Relaxed structures from a DFT study of the etch step (*Ge)GeBr3 + HCl(g) → *GeH + GeBr3Cl(g) (HCl breaking the last Ge-Ge back bond) on Ge(111), with one H on each top Ge atom

They can include metastable forms, forms that only their symmetry keeps from distorting, and reference structures, such as a clean host or a free molecule. Many lattices were held, and may come from another functional. Learned potentials proposed many of the starting structures, and made any amorphous part.

A slab (3 Br, 1 Cl, 55 Ge and 18 H atoms), relaxed in r2SCAN+rVV10 with the first 27 atoms held:
77
Lattice="11.9997 0 0 -5.9999 10.3921 0 0 0 27.5" pbc="T T F"
H 0 0 6
H 4 0 6
H 8 0 6
H -2 3.464 6
H 2 3.464 6
H 6 3.464 6
H -4 6.928 6
H 0 6.928 6
H 4 6.928 6
Ge 0 0 7.541
Ge 4 0 7.541
Ge 8 0 7.541
Ge -2 3.464 7.541
Ge 2 3.464 7.541
Ge 6 3.464 7.541
Ge -4 6.928 7.541
Ge 0 6.928 7.541
Ge 4 6.928 7.541
Ge 0 2.309 8.358
Ge 4 2.309 8.358
Ge 8 2.309 8.358
Ge -2 5.773 8.358
Ge 2 5.773 8.358
Ge 6 5.773 8.358
Ge -4 9.237 8.358
Ge 0 9.237 8.358
Ge 4 9.237 8.358
Ge -0.001 2.314 10.796
Ge 3.999 2.31 10.788
Ge 8.007 2.309 10.788
Ge -1.995 5.771 10.795
Ge 1.995 5.771 10.805
Ge 6.003 5.771 10.804
Ge -3.998 9.236 10.791
Ge 0.002 9.237 10.788
Ge 4.003 9.238 10.805
Ge 2.002 1.153 11.595
Ge 6.003 1.157 11.582
Ge 10.004 1.156 11.62
Ge 0 4.618 11.64
Ge 4.001 4.617 11.623
Ge 8.006 4.614 11.612
Ge -1.995 8.083 11.596
Ge 2.002 8.081 11.624
Ge 6.004 8.08 11.633
Ge 2.007 1.143 14.025
Ge 5.992 1.149 14.007
Ge -1.995 8.091 14.028
Ge 10.005 1.152 14.065
Ge 0.002 4.618 14.09
Ge 4.002 4.575 14.08
Ge 8.008 4.61 14.053
Ge 1.97 8.1 14.08
Ge 6.043 8.098 14.094
Ge 4.006 0.001 14.824
Ge 7.984 0.026 14.836
Ge 6.022 3.435 14.838
Ge -3.958 6.911 14.843
Ge 4.006 6.924 14.774
Ge 0.014 0.021 14.859
Ge 1.993 3.429 14.853
Ge 10.001 3.457 14.862
Ge -0.023 6.932 14.859
H 4.037 0.017 16.369
H 0.06 0.065 16.398
H 7.915 0.064 16.378
H 2.009 3.351 16.394
H 6.024 3.368 16.381
H 9.985 3.452 16.411
H -3.876 6.895 16.38
H -0.076 6.979 16.401
Ge 3.975 6.933 17.233
Br 2.18 5.804 18.169
Br 5.871 5.922 18.177
Br 3.941 9.056 18.165
H 7.179 8.117 18.399
Cl -3.98 9.096 18.39

A slab (3 Br, 1 Cl, 55 Ge and 18 H atoms), relaxed in r2SCAN+rVV10 with the first 27 atoms held:
77
Lattice="11.9997 0 0 -5.9999 10.3921 0 0 0 27.5" pbc="T T F"
H 0 0 6
H 4 0 6
H 8 0 6
H -2 3.464 6
H 2 3.464 6
H 6 3.464 6
H -4 6.928 6
H 0 6.928 6
H 4 6.928 6
Ge 0 0 7.541
Ge 4 0 7.541
Ge 8 0 7.541
Ge -2 3.464 7.541
Ge 2 3.464 7.541
Ge 6 3.464 7.541
Ge -4 6.928 7.541
Ge 0 6.928 7.541
Ge 4 6.928 7.541
Ge 0 2.309 8.358
Ge 4 2.309 8.358
Ge 8 2.309 8.358
Ge -2 5.773 8.358
Ge 2 5.773 8.358
Ge 6 5.773 8.358
Ge -4 9.237 8.358
Ge 0 9.237 8.358
Ge 4 9.237 8.358
Ge 0 2.309 10.794
Ge 4 2.309 10.794
Ge 8 2.309 10.794
Ge -1.999 5.774 10.795
Ge 2.001 5.773 10.796
Ge 5.999 5.772 10.797
Ge -4.001 9.239 10.793
Ge -0.001 9.238 10.794
Ge 3.999 9.237 10.796
Ge 2.001 1.155 11.614
Ge 6.001 1.154 11.611
Ge 10 1.154 11.612
Ge 0.002 4.618 11.613
Ge 4.001 4.615 11.616
Ge 8.002 4.618 11.613
Ge -2.001 8.083 11.612
Ge 1.998 8.083 11.613
Ge 6.001 8.082 11.613
Ge 2 1.155 14.058
Ge 5.999 1.155 14.053
Ge 9.999 1.154 14.056
Ge 0.001 4.617 14.056
Ge 3.999 4.614 14.06
Ge 8.002 4.617 14.056
Ge -2.002 8.083 14.055
Ge 1.997 8.085 14.056
Ge 6.004 8.082 14.057
Ge 0.001 0 14.843
Ge 4.002 0 14.845
Ge 8 0.001 14.843
Ge -1.997 3.462 14.846
Ge 1.999 3.463 14.849
Ge 6.004 3.461 14.842
Ge -3.997 6.924 14.846
Ge -0.002 6.925 14.838
Ge 4.001 6.927 14.816
H 0.008 0.008 16.393
H 8.001 0.007 16.394
H 6.018 3.447 16.393
H -1.993 3.461 16.397
H 1.999 3.462 16.399
H -3.99 6.924 16.397
H -0.009 6.922 16.389
H 4.004 6.924 16.352
H -1.995 10.389 16.396
Cl 5.634 8.128 18.613
Br 4.351 4.777 18.701
Br 2.064 7.719 18.678
Ge 4.069 6.923 19.41
Br 4.161 7.008 21.68

A slab (3 Br, 1 Cl, 55 Ge and 18 H atoms), relaxed in r2SCAN+rVV10 with the first 27 atoms held:
77
Lattice="11.9997 0 0 -5.9999 10.3921 0 0 0 27.5" pbc="T T F"
H 0 0 6
H 4 0 6
H 8 0 6
H -2 3.464 6
H 2 3.464 6
H 6 3.464 6
H -4 6.928 6
H 0 6.928 6
H 4 6.928 6
Ge 0 0 7.541
Ge 4 0 7.541
Ge 8 0 7.541
Ge -2 3.464 7.541
Ge 2 3.464 7.541
Ge 6 3.464 7.541
Ge -4 6.928 7.541
Ge 0 6.928 7.541
Ge 4 6.928 7.541
Ge 0 2.309 8.358
Ge 4 2.309 8.358
Ge 8 2.309 8.358
Ge -2 5.773 8.358
Ge 2 5.773 8.358
Ge 6 5.773 8.358
Ge -4 9.237 8.358
Ge 0 9.237 8.358
Ge 4 9.237 8.358
Ge -0.002 2.314 10.796
Ge 4 2.315 10.79
Ge 8.004 2.308 10.794
Ge -1.997 5.771 10.788
Ge 2.002 5.777 10.803
Ge 6.002 5.775 10.803
Ge -4.003 9.24 10.79
Ge 0.002 9.236 10.789
Ge 4.001 9.242 10.804
Ge 2.003 1.157 11.594
Ge 6 1.153 11.592
Ge 10.004 1.157 11.633
Ge 0.002 4.622 11.62
Ge 4.003 4.622 11.632
Ge 8.007 4.619 11.61
Ge -2 8.082 11.587
Ge 2.004 8.084 11.629
Ge 6 8.083 11.631
Ge 5.999 1.149 14.023
Ge 2.012 1.156 14.026
Ge 8.01 4.621 14.05
Ge -1.999 8.093 14.013
Ge 10.003 1.156 14.081
Ge 0.003 4.618 14.064
Ge 4.006 4.575 14.093
Ge 1.969 8.1 14.087
Ge 6.033 8.103 14.089
Ge 6.035 3.439 14.84
Ge -3.967 6.926 14.845
Ge -0.031 6.928 14.843
Ge 4.003 6.924 14.787
Ge -1.995 10.389 14.821
Ge 0.023 0.026 14.855
Ge 7.989 0.021 14.857
Ge 1.986 3.442 14.857
Ge -1.996 3.468 14.856
H 7.929 0.047 16.4
H 0.092 0.057 16.397
H 1.966 3.381 16.397
H 6.087 3.374 16.378
H -1.999 3.478 16.405
H -3.906 6.949 16.389
H -0.094 6.966 16.385
H -1.991 10.355 16.366
Ge 3.983 6.928 17.251
Br 5.804 5.787 18.193
Br 2.127 5.887 18.177
Br 4.056 9.043 18.197
Cl 4.099 2.341 18.377
H 4.518 3.56 18.435

A slab (3 Br, 1 Cl, 55 Ge and 18 H atoms), relaxed in r2SCAN+rVV10 with the first 27 atoms held:
77
Lattice="11.9997 0 0 -5.9999 10.3921 0 0 0 27.5" pbc="T T F"
H 0 0 6
H 4 0 6
H 8 0 6
H -2 3.464 6
H 2 3.464 6
H 6 3.464 6
H -4 6.928 6
H 0 6.928 6
H 4 6.928 6
Ge 0 0 7.541
Ge 4 0 7.541
Ge 8 0 7.541
Ge -2 3.464 7.541
Ge 2 3.464 7.541
Ge 6 3.464 7.541
Ge -4 6.928 7.541
Ge 0 6.928 7.541
Ge 4 6.928 7.541
Ge 0 2.309 8.358
Ge 4 2.309 8.358
Ge 8 2.309 8.358
Ge -2 5.773 8.358
Ge 2 5.773 8.358
Ge 6 5.773 8.358
Ge -4 9.237 8.358
Ge 0 9.237 8.358
Ge 4 9.237 8.358
Ge 0.003 2.314 10.795
Ge 4.002 2.3 10.792
Ge 8.001 2.31 10.797
Ge -1.997 5.77 10.798
Ge 1.994 5.774 10.796
Ge 6.011 5.767 10.794
Ge -3.992 9.242 10.79
Ge -0.001 9.24 10.794
Ge 4 9.242 10.794
Ge 2 1.155 11.616
Ge 6.005 1.153 11.621
Ge 10.005 1.158 11.614
Ge 0.002 4.617 11.633
Ge 4.002 4.617 11.589
Ge 8.008 4.615 11.632
Ge -1.997 8.081 11.609
Ge 2.005 8.083 11.614
Ge 6.003 8.081 11.594
Ge 4.004 4.566 14.033
Ge -1.993 8.089 14.046
Ge 6.041 8.103 14.043
Ge 6.004 1.149 14.062
Ge 2.007 1.151 14.056
Ge 10.004 1.163 14.054
Ge 0.004 4.618 14.08
Ge 8.007 4.62 14.079
Ge 1.961 8.103 14.07
Ge 4.004 6.914 14.687
Ge 0.001 0.011 14.851
Ge 8.014 0.015 14.86
Ge -1.996 3.464 14.868
Ge 2.003 3.452 14.856
Ge 6.011 3.454 14.853
Ge -3.981 6.932 14.852
Ge -0.015 6.923 14.866
Ge -1.995 10.39 14.851
H 8.022 0.016 16.404
H 2.057 3.434 16.398
H 5.972 3.438 16.397
H 10.005 3.45 16.415
H -3.979 6.969 16.397
H -0.025 6.954 16.405
H -5.99 10.387 16.398
H -1.996 10.382 16.399
Br 4.141 6.879 17.137
H 6.177 5.637 18.092
Br 0.802 5.034 18.566
Cl 7.185 5.07 18.658
Br 0.97 8.667 18.691
Ge 2.256 6.767 19.294
